First-principles data

BaPdAu11 in C2/m | r²SCAN | formation energy: -0.24 eV/atom